Relaxed structures from a DFT study of V on Si's site at the perfect screw dislocation in SiC (F-43m)

They can include metastable forms and reference structures, such as a clean host or a free molecule. Learned potentials proposed many of the starting structures, and made any amorphous part.

The defect in the dipole's cell (C288Si287V, charge +1), relaxed in r2SCAN:
576
Lattice="16.3671 -15.1168 1.5399 15.8743 15.1168 -1.5401 0 0 12.3218" pbc="T T T"
Si 23.152 7.874 -0.744
C 10.64 7.189 -0.571
C 21.36 7.276 -0.589
Si 10.642 5.303 -0.52
Si 12.422 7.828 -0.466
Si 19.55 10.426 -0.458
C 14.236 4.708 -0.383
C 19.582 4.759 -0.44
Si 16.01 5.357 -0.378
C 16 7.244 -0.411
Si 17.779 7.891 -0.439
C 12.418 9.716 -0.439
C 17.769 9.78 -0.397
Si 14.194 10.363 -0.366
Si 14.263 2.821 -0.274
C 14.172 12.251 -0.254
Si 15.938 12.909 -0.221
C 10.924 -0.392 0.049
Si 31.344 0.307 0.024
C 15.879 14.796 -0.023
Si 4.423 0.369 0.071
C 19.778 -2.808 0.309
Si 10.878 -2.28 0.297
C 4.373 2.249 0.3
Si 27.705 2.798 0.341
Si 21.553 -2.166 0.37
C 9.129 -2.99 0.525
C 25.892 2.175 0.487
Si 6.147 2.868 0.505
Si 9.095 -4.816 0.604
C 6.143 4.754 0.583
C 23.401 -5.345 0.664
Si 24.059 5.356 0.707
C 24.065 7.237 0.743
C 7.284 -5.361 0.844
Si 7.938 5.338 0.815
C 7.943 7.229 0.769
Si 25.184 -4.747 0.9
C 22.26 4.785 0.922
Si 9.736 7.828 0.923
C 25.161 -2.803 0.969
Si 22.25 2.929 0.992
Si 20.462 7.909 0.989
C 20.46 9.798 1.036
Si 5.422 -2.136 1.147
C 8.271 -0.462 1.123
C 9.805 2.144 1.074
C 11.552 4.684 1.065
Si 13.331 5.326 1.131
Si 18.684 5.384 1.109
C 13.322 7.214 1.092
C 18.68 7.271 1.084
Si 15.1 7.86 1.129
Si 11.515 10.346 1.082
C 3.649 -2.799 1.204
Si 26.949 -2.254 1.186
C 20.494 2.252 1.209
Si 11.576 2.795 1.177
C 16.909 4.737 1.171
C 15.089 9.748 1.166
Si 16.865 10.397 1.169
C 15.166 2.194 1.303
Si 16.93 2.85 1.278
C 16.836 12.284 1.285
C 26.866 -0.355 1.492
C 18.764 -0.292 1.532
Si 9.948 0.266 1.463
Si 15.227 0.308 1.509
Si 20.498 0.365 1.45
C 13.476 -0.35 1.556
C 5.317 -0.256 1.579
Si 1.754 0.34 1.553
Si 28.681 0.297 1.562
Si 13.521 -2.235 1.747
C 15.408 -12.923 1.755
Si 17.178 -12.266 1.776
C 17.088 -2.832 1.766
Si 18.853 -2.176 1.781
C 28.605 2.17 1.824
Si 3.476 2.875 1.843
C 17.154 -10.38 1.881
Si 13.582 -9.788 1.921
Si 18.932 -9.734 1.942
Si 15.348 -7.255 1.921
C 15.338 -5.369 1.883
Si 17.113 -4.719 1.881
C 11.757 -2.888 1.853
C 11.794 -10.433 1.989
C 13.568 -7.903 1.958
C 18.926 -7.846 1.967
C 20.708 -5.318 2.015
Si 11.766 -4.77 1.96
C 22.511 -2.794 2.048
Si 8.181 -2.248 2.012
Si 9.985 -7.281 2.126
Si 20.709 -7.209 2.064
C 9.986 -5.405 2.124
Si 22.499 -4.7 2.144
Si 6.998 0.444 2.108
C 7.053 2.308 2.098
Si 24.969 2.844 2.136
C 24.974 4.719 2.183
Si 23.154 7.885 2.338
Si 6.377 -4.693 2.447
C 8.858 4.697 2.428
C 26.104 -5.403 2.458
C 6.385 -2.793 2.542
Si 23.124 0.455 2.521
C 23.172 2.308 2.486
Si 8.86 2.804 2.494
Si 21.36 5.398 2.504
C 10.636 7.207 2.509
C 21.363 7.279 2.495
Si 24.301 -2.251 2.571
C 19.583 4.762 2.642
Si 10.645 5.314 2.56
Si 12.419 7.838 2.612
Si 17.777 7.889 2.641
C 12.409 9.729 2.638
Si 19.548 10.42 2.622
C 27.871 -2.873 2.723
Si 19.592 2.879 2.748
C 14.232 4.703 2.696
Si 16.008 5.354 2.702
C 15.999 7.241 2.669
C 17.768 9.776 2.683
Si 14.188 10.37 2.713
Si 2.728 -2.175 2.809
Si 29.642 -2.233 2.84
C 12.482 2.16 2.78
C 17.831 2.226 2.838
Si 14.255 2.814 2.807
C 14.162 12.258 2.827
Si 15.931 12.912 2.862
C 21.451 -0.255 3.013
C 29.6 -0.347 3.046
Si 12.536 0.279 3.045
Si 17.875 0.34 3.038
C 10.733 -0.376 3.134
C 2.629 -0.293 3.06
C 16.131 -0.321 3.075
Si 31.355 0.311 3.088
Si 4.365 0.359 3.144
C 15.867 14.798 3.064
Si 26.064 0.292 3.159
C 18.075 -12.891 3.293
Si 14.511 -12.293 3.331
C 14.422 -2.865 3.303
Si 16.184 -2.206 3.271
C 14.479 -10.408 3.437
Si 16.259 -9.759 3.431
C 18.018 -5.337 3.448
Si 14.441 -4.749 3.415
C 19.774 -2.799 3.388
Si 10.836 -2.251 3.377
Si 21.545 -2.142 3.446
C 4.371 2.25 3.381
Si 27.7 2.808 3.43
C 19.828 -10.358 3.489
C 16.247 -7.872 3.462
Si 12.672 -7.28 3.516
Si 18.027 -7.226 3.491
C 12.668 -5.398 3.485
Si 19.798 -4.693 3.509
C 24.399 -0.458 3.474
C 25.924 2.159 3.535
Si 10.894 -9.796 3.58
Si 21.608 -9.728 3.628
C 10.891 -7.919 3.621
C 21.608 -7.846 3.636
C 9.046 -2.818 3.601
Si 6.136 2.922 3.596
C 23.406 -5.364 3.745
Si 9.066 -4.74 3.682
C 6.138 4.783 3.671
Si 23.399 -7.251 3.795
Si 24.054 5.356 3.789
C 24.061 7.238 3.824
C 7.28 -5.343 3.926
Si 7.941 5.343 3.897
C 7.943 7.23 3.852
Si 25.215 -4.821 3.981
C 22.263 4.759 4.008
Si 9.736 7.825 4.022
C 25.248 -2.989 4.054
Si 22.258 2.876 4.089
C 11.546 4.674 4.144
Si 20.458 7.907 4.07
C 20.453 9.791 4.119
Si 5.423 -2.158 4.225
C 9.785 2.116 4.177
Si 13.328 5.322 4.21
Si 18.682 5.383 4.19
C 13.319 7.212 4.168
C 18.677 7.268 4.165
Si 15.099 7.859 4.208
C 15.089 9.748 4.244
Si 11.515 10.338 4.178
Si 16.866 10.398 4.248
C 3.648 -2.81 4.283
Si 26.996 -2.276 4.287
C 20.492 2.249 4.29
Si 11.566 2.78 4.264
C 16.908 4.736 4.251
C 15.165 2.193 4.381
Si 16.929 2.85 4.357
C 16.837 12.287 4.363
Si 20.539 0.37 4.52
C 13.473 -0.354 4.604
C 27.046 -0.386 4.552
C 5.257 -0.291 4.637
C 18.782 -0.286 4.606
Si 1.751 0.34 4.645
Si 15.222 0.306 4.57
Si 28.742 0.284 4.64
Si 6.978 0.417 4.624
Si 9.902 0.241 4.721
C 15.412 -12.921 4.832
C 17.088 -2.83 4.849
Si 13.516 -2.239 4.815
Si 17.181 -12.266 4.855
C 11.752 -2.894 4.91
Si 18.853 -2.171 4.862
C 28.621 2.166 4.899
Si 3.475 2.875 4.927
C 17.155 -10.38 4.961
Si 13.581 -9.784 5.004
Si 18.932 -9.736 5.022
C 13.57 -7.9 5.041
C 18.924 -7.85 5.047
Si 15.349 -7.253 5.003
C 15.339 -5.367 4.966
Si 11.763 -4.775 5.028
Si 17.114 -4.718 4.963
C 11.8 -10.427 5.073
Si 20.706 -7.218 5.142
C 20.7 -5.33 5.092
C 22.489 -2.824 5.104
C 24.385 -0.472 5.146
Si 9.982 -7.283 5.189
C 9.983 -5.406 5.173
Si 22.487 -4.716 5.215
C 7.042 2.239 5.156
Si 24.955 2.811 5.198
Si 8.175 -2.3 5.269
C 24.968 4.7 5.255
Si 23.151 7.876 5.421
Si 6.367 -4.707 5.537
Si 24.293 -2.307 5.474
C 8.849 4.688 5.507
C 26.103 -5.41 5.571
C 6.366 -2.821 5.644
C 8.264 -0.47 5.609
C 23.16 2.245 5.592
Si 8.839 2.795 5.573
Si 10.642 5.302 5.64
Si 21.357 5.399 5.577
C 10.64 7.186 5.589
C 21.36 7.276 5.572
C 19.581 4.76 5.722
C 16 7.244 5.749
Si 12.422 7.826 5.693
Si 17.778 7.891 5.722
C 12.418 9.712 5.719
Si 19.55 10.426 5.703
C 27.871 -2.893 5.832
Si 19.591 2.876 5.827
C 14.235 4.708 5.777
Si 16.009 5.357 5.782
C 17.769 9.78 5.764
Si 14.192 10.363 5.795
Si 2.732 -2.17 5.889
Si 29.636 -2.239 5.935
C 12.5 2.163 5.861
C 17.827 2.225 5.918
Si 14.263 2.821 5.887
C 14.169 12.251 5.909
Si 15.934 12.909 5.942
Si 26.019 0.246 6.04
C 2.657 -0.287 6.147
C 21.375 -0.294 6.11
Si 12.619 0.279 6.123
Si 17.868 0.339 6.109
Si 23.09 0.421 6.116
C 15.871 14.795 6.143
C 10.925 -0.392 6.21
C 29.592 -0.353 6.155
C 16.114 -0.32 6.153
Si 31.343 0.307 6.185
Si 4.421 0.368 6.233
Si 16.176 -2.206 6.35
C 18.073 -12.891 6.376
Si 14.513 -12.292 6.411
C 14.411 -2.861 6.383
C 14.483 -10.408 6.517
Si 16.259 -9.759 6.511
C 16.247 -7.874 6.542
C 18.016 -5.342 6.529
Si 14.435 -4.747 6.495
C 19.769 -2.812 6.468
Si 10.878 -2.28 6.458
Si 21.539 -2.163 6.52
C 4.372 2.248 6.462
Si 27.687 2.786 6.494
C 19.828 -10.357 6.571
Si 12.667 -7.278 6.597
Si 18.025 -7.229 6.571
C 12.659 -5.393 6.566
Si 19.794 -4.701 6.589
C 25.903 2.118 6.588
Si 10.887 -9.797 6.657
Si 21.607 -9.722 6.719
C 10.881 -7.91 6.701
C 21.607 -7.84 6.721
C 9.129 -2.989 6.687
Si 6.147 2.866 6.666
C 6.142 4.752 6.744
C 23.4 -5.35 6.824
Si 9.095 -4.816 6.766
Si 23.401 -7.244 6.876
Si 24.061 5.35 6.865
C 7.941 7.224 6.93
C 24.065 7.234 6.907
C 7.284 -5.36 7.007
Si 7.937 5.335 6.976
Si 25.185 -4.755 7.062
C 25.168 -2.83 7.132
C 22.259 4.785 7.084
Si 9.736 7.82 7.084
C 9.805 2.143 7.236
Si 22.253 2.927 7.156
C 11.552 4.683 7.226
C 18.679 7.27 7.245
Si 20.462 7.909 7.15
C 20.46 9.798 7.198
Si 11.517 10.33 7.244
Si 5.421 -2.136 7.308
C 8.271 -0.462 7.284
Si 11.576 2.794 7.338
C 16.909 4.736 7.332
Si 13.331 5.325 7.292
Si 18.684 5.384 7.271
C 13.321 7.212 7.252
Si 15.099 7.859 7.29
C 15.088 9.747 7.327
Si 16.864 10.396 7.33
C 3.648 -2.799 7.365
Si 26.955 -2.259 7.365
C 20.493 2.249 7.37
Si 16.93 2.85 7.44
C 16.835 12.283 7.446
C 15.166 2.194 7.465
C 26.857 -0.378 7.618
Si 9.948 0.266 7.624
Si 20.48 0.358 7.604
C 13.476 -0.351 7.718
C 5.316 -0.257 7.741
C 18.75 -0.295 7.692
Si 1.749 0.339 7.716
Si 15.228 0.308 7.671
Si 28.654 0.281 7.71
C 15.409 -12.922 7.916
Si 17.177 -12.266 7.937
C 17.083 -2.835 7.927
Si 13.52 -2.236 7.909
Si 18.846 -2.179 7.941
C 17.154 -10.38 8.042
C 15.336 -5.371 8.044
Si 17.111 -4.721 8.042
C 11.757 -2.888 8.014
C 28.598 2.161 7.979
Si 3.474 2.874 8.004
C 11.792 -10.441 8.148
Si 13.576 -9.792 8.081
Si 18.931 -9.735 8.103
C 13.566 -7.906 8.118
C 18.924 -7.848 8.128
Si 15.346 -7.257 8.082
Si 11.765 -4.771 8.121
Si 20.707 -7.213 8.224
C 20.703 -5.322 8.175
C 22.5 -2.803 8.2
Si 8.181 -2.248 8.173
Si 9.984 -7.283 8.287
C 9.986 -5.406 8.286
Si 22.492 -4.706 8.3
Si 6.997 0.444 8.269
C 7.052 2.308 8.259
Si 24.976 2.804 8.269
C 24.981 4.692 8.333
Si 23.155 7.882 8.499
C 26.104 -5.417 8.62
Si 6.377 -4.694 8.609
Si 23.103 0.443 8.604
C 8.858 4.696 8.589
C 6.385 -2.793 8.704
Si 24.29 -2.274 8.703
C 23.174 2.305 8.652
Si 8.859 2.803 8.655
Si 10.644 5.312 8.722
Si 21.361 5.398 8.664
C 10.636 7.203 8.672
C 21.363 7.279 8.657
C 19.584 4.761 8.803
C 15.999 7.241 8.83
Si 12.42 7.832 8.775
Si 17.777 7.889 8.802
C 12.411 9.72 8.802
C 17.768 9.776 8.843
Si 19.548 10.42 8.783
C 27.873 -2.902 8.887
C 12.482 2.159 8.941
Si 19.595 2.877 8.908
C 14.232 4.702 8.858
Si 16.007 5.354 8.863
Si 14.189 10.365 8.875
Si 2.728 -2.176 8.97
Si 29.635 -2.243 9.005
C 17.833 2.226 9.001
Si 14.255 2.814 8.969
C 14.161 12.255 8.989
Si 15.93 12.91 9.023
C 29.573 -0.353 9.21
C 2.627 -0.293 9.222
C 16.133 -0.321 9.241
C 21.439 -0.26 9.167
Si 12.536 0.278 9.207
Si 17.878 0.34 9.203
C 15.862 14.797 9.224
C 10.733 -0.376 9.295
Si 26.05 0.251 9.278
Si 31.338 0.307 9.252
Si 4.364 0.359 9.305
Si 16.184 -2.207 9.433
C 18.073 -12.892 9.455
Si 14.501 -12.299 9.488
C 14.422 -2.866 9.465
C 19.77 -2.802 9.546
Si 10.836 -2.251 9.538
C 24.378 -0.491 9.548
C 4.37 2.249 9.542
C 14.476 -10.413 9.597
Si 16.255 -9.761 9.591
C 16.245 -7.875 9.623
C 12.667 -5.4 9.646
C 18.016 -5.339 9.609
Si 14.44 -4.75 9.576
Si 21.538 -2.143 9.596
Si 27.696 2.795 9.582
C 19.826 -10.36 9.651
Si 10.894 -9.805 9.734
Si 12.671 -7.283 9.676
Si 18.024 -7.228 9.651
Si 19.795 -4.696 9.669
C 25.922 2.127 9.697
Si 21.607 -9.73 9.789
C 10.89 -7.926 9.782
C 21.605 -7.849 9.797
Si 9.066 -4.741 9.843
C 9.046 -2.819 9.763
Si 6.136 2.922 9.757
C 6.138 4.782 9.832
C 23.401 -5.37 9.904
Si 24.058 5.343 9.94
Si 23.397 -7.255 9.954
C 7.942 7.23 10.013
C 24.064 7.229 9.983
C 7.28 -5.345 10.088
Si 25.21 -4.835 10.137
Si 7.941 5.342 10.058
C 25.239 -3.005 10.201
Si 22.264 2.876 10.238
C 22.265 4.758 10.168
Si 9.736 7.824 10.184
Si 20.458 7.907 10.231
C 9.785 2.116 10.338
C 11.546 4.674 10.306
C 13.32 7.21 10.332
C 18.677 7.268 10.326
C 20.453 9.791 10.28
Si 11.517 10.329 10.339
C 3.648 -2.81 10.443
Si 26.987 -2.32 10.436
Si 5.423 -2.158 10.386
Si 11.566 2.779 10.425
C 16.908 4.736 10.412
Si 13.328 5.321 10.372
Si 18.682 5.383 10.351
Si 15.1 7.858 10.37
C 15.09 9.747 10.405
Si 16.867 10.398 10.409
C 15.165 2.193 10.543
C 20.499 2.249 10.452
Si 16.929 2.85 10.519
C 16.839 12.286 10.523
C 27.011 -0.437 10.711
Si 15.224 0.306 10.733
Si 20.555 0.371 10.678
C 13.475 -0.354 10.766
C 5.258 -0.291 10.797
C 18.795 -0.286 10.776
Si 1.749 0.339 10.805
Si 28.724 0.279 10.813
Si 6.979 0.417 10.785
Si 9.902 0.241 10.882
C 15.404 -12.924 10.993
Si 17.176 -12.268 11.015
C 17.091 -2.83 11.011
Si 13.516 -2.239 10.977
Si 18.858 -2.172 11.025
C 17.152 -10.382 11.122
C 15.339 -5.368 11.127
Si 17.114 -4.718 11.124
C 11.752 -2.895 11.071
C 28.61 2.16 11.064
Si 3.474 2.874 11.087
C 11.797 -10.436 11.233
Si 13.579 -9.789 11.163
Si 18.93 -9.737 11.183
C 13.568 -7.903 11.202
C 18.923 -7.851 11.208
Si 15.348 -7.255 11.164
Si 11.764 -4.776 11.189
C 24.355 -0.497 11.162
Si 9.983 -7.286 11.348
Si 20.705 -7.219 11.303
C 9.983 -5.408 11.334
C 20.698 -5.331 11.253
C 22.482 -2.831 11.264
C 7.042 2.239 11.317
Si 22.485 -4.722 11.374
Si 8.175 -2.3 11.43
Si 24.951 2.806 11.354
C 24.976 4.695 11.416
Si 24.285 -2.318 11.611
C 26.102 -5.409 11.732
Si 6.367 -4.708 11.697
Si 8.839 2.795 11.734
C 8.849 4.689 11.668
Si 21.358 5.399 11.735
C 6.367 -2.821 11.805
C 8.264 -0.471 11.77
C 23.163 2.254 11.751
C 27.87 -2.9 11.991
Si 2.734 -2.17 12.049
C 12.5 2.164 12.022
Si 19.593 2.876 11.986
Si 29.637 -2.245 12.096
C 17.83 2.225 12.079
V 25.951 0.277 12.221
Si 23.143 0.431 12.234
C 29.585 -0.355 12.319
C 2.658 -0.286 12.305
C 16.119 -0.319 12.315
C 21.419 -0.291 12.289
Si 12.619 0.279 12.284
Si 17.875 0.34 12.272
C 18.071 -12.892 12.536
C 14.413 -2.86 12.544
Si 16.179 -2.205 12.511
Si 14.511 -12.295 12.571
C 14.48 -10.411 12.678
C 19.827 -10.357 12.732
Si 16.258 -9.76 12.671
C 16.247 -7.874 12.703
Si 18.026 -7.228 12.732
C 12.659 -5.393 12.727
C 18.018 -5.34 12.69
Si 14.436 -4.747 12.656
Si 10.892 -9.797 12.814
Si 12.668 -7.278 12.757
Si 19.797 -4.699 12.75
Si 21.607 -9.721 12.88
C 10.882 -7.911 12.862
C 21.608 -7.838 12.882
Si 23.402 -7.242 13.038
